First-principles data

dolomite-type MgCdC₂O₆, uniaxial strain ∥ [112̄0]: -4.5% by B1WC => computed lowest direct band-gap energy E_dir 6.207 eV
rhombohedral SrMg₂P₂O₈ (space group R3̄) by B1WC => computed lowest direct band-gap energy E_dir 7.100 eV
rhombohedral MgPb₃Se₂Te₂ (space group R3m), (101̄0) in-plane biaxial strain of -3%, no out-of-plane cell relaxation by HSE06 => computed lowest direct band-gap energy E_dir 0.909 eV, strain energy Es 19.90 meV atom⁻¹, mean in-plane normal stress in the tension-positive convention -3.867 GPa
MgCd3SeTe3 (space group P3m1), -1.2% biaxial strain in the (0001) plane by HSE06 => computed lowest direct band-gap energy E_dir 1.419 eV, median photon energy of the optical transitions 5.599 eV, strain energy Es 2.459 meV atom⁻¹, mean in-plane normal stress in the tension-positive convention -0.896 GPa